Computed values

| Crystal | Space group | System | Functional | Theoretical energy band gap [eV] |
|---|---|---|---|---|
| LaAlWO$_{6}$(11$\bar{2}$0) slab | P312 | 10.1 Å thin film | HSE06 | 4.4 |
| LaTlI | P$\bar{3}$m1 | two-dimensional structure, N = 2 layers | HSEsol | 0.6 |